First-principles data

In the lab, SiSe2 (phase not stated) shows a band gap of 2.4 eV. With GW (G₀W₀@PBE), we obtain for SiSe2 (space group P3_121, trigonal) a theoretical band gap of 2.37 eV.